We ran r2SCAN+rVV10 on the band of the rock of CH3 bonded to N (mixed with the rock of CH3 bonded to C; rock of CH2 bonded to C and N; the higher in wavenumber of 2 such; one mode per cell) at the reacting site after the step (O)2Hf(NEtMe)2* + H2O → (O)2Hf(NEtMe)(OH)* + HNEtMe (earlier: Hf(NEtMe)4 binds at O-H and loses NEtMe as HNEtMe, then the grafted group loses NEtMe as HNEtMe to another O-H) on amorphous SiO2 with 4.1 OH per nm² (1.5 nm² cell) (remark: not checked against measurements; one small patch, and a learned potential made the glass; the product may have lower forms) and found that its infrared intensity (per cell, field normal to the surface) is 0.3 km/mol.